Dy3Ag3Si2Ge in P-62m
functional: PET-OMat-S (machine-learned potential)
Hill shear modulus: 47.95 GPa
Hill-averaged Young's modulus: 121.2 GPa
single-crystal elastic constant C11: 137.4 GPa
single-crystal elastic constant C12: 44.96 GPa
single-crystal elastic constant C13: 68.68 GPa
single-crystal elastic constant C33: 134.6 GPa

FeAgO4 in I-4
functional: r2SCAN meta-GGA
remark: doubtful
minimum first-shell distance around Fe: 1.640 Å
first-shell Fe bond distance (max.): 1.640 Å

ReCo₂Ge in Fm3̄m
functional: r2SCAN-L
magnetization M: 1.21 Bohr magnetons per atom

CS₂ in Cmce, biaxial ε_∥ = +3%, (010) plane
functional: HSE06+BSE
binding energy of the lowest Q = 0 exciton: 3.023 eV
lowest dipole-allowed exciton energy: 3.455 eV

In4AlAsSb4 in R3m
functional: PET-OMat-S (machine-learned potential)
compression modulus: 40 GPa

SrLaPt₂P₂ in P3̄m1
functional: MS-PBEl
ΔE_f: -1.25 eV per atom

La₂Ni₂O₇ in Fd3̄m
functional: HSE06 hybrid DFT
calculated direct gap E_g,dir: 1.397 eV
Hill shear modulus: 89.68 GPa
Hill-averaged Young's modulus: 231.4 GPa
single-crystal elastic constant C11: 275.1 GPa
single-crystal elastic constant C12: 138.1 GPa
single-crystal elastic constant C44: 107.4 GPa

CaPt2ZnSi in P4/nmm
functional: DFT (PBEsol)
remark: without LO-TO splitting
highest phonon wavenumber at q = 0 (without LO–TO splitting): 410 1/cm

Nb₂C in P3̄m1, biaxial ε_∥ = +2%, (112̄0) plane
functional: HSE06 hybrid DFT
calculated bandgap: 0.00 eV
lab value: unstrained NbC0.5 (alloy, orthorhombic): band gap = 0 eV (a metal, no gap)

AcMnTeO₆ in P312
functional: LAK
remark: doubtful: the average over energy may be far from the value at the Fermi level itself, and can even change the other way
N(E) within ~0.4 eV of E_F: 0.274 states/eV per atom

CCl₄ in Cmc2₁
functional: optB88-vdW
m_e*: 1.60 mₑ

coesite (SiO₂)
functional: mBJ
hole effective mass (harmonic mean over directions): 4.015 mₑ

Ti₂PdNiSi₄ in Pm, uniaxially strained by -3.6% along [010]
functional: DFT (PBEsol)
mean atomic volume: 13.5 Å³ per atom

LiHg₂AlSe₄ in I4̄
functional: SevenNet-l3i5 (machine-learned potential)
mean atomic volume: 27.0 Å³ per atom

BaMgCu₂P₂ in P3̄m1, biaxial ε_∥ = -3%, (101̄0) plane
functional: HSE06 hybrid DFT
N(E) within ~0.2 eV of E_F: 0.025 states/eV per atom

ZrCo₂As₂ in P3̄m1, at the lattice parameters of ZrCo₂P₂
functional: DFT (PBEsol)
remark: doubtful: the average over energy may be far from the value at the Fermi level itself, and can even change the other way
N(E) within ~0.2 eV of E_F: 0.809 states/eV per atom